DFT results

N2ScY (space group No. 99); PBEsol; Hill-averaged shear modulus GH: 138.4 GPa; E_Hill: 331.7 GPa; C11: 367.8 GPa; C12: 91.37 GPa; C13: 90.28 GPa; C33: 370.9 GPa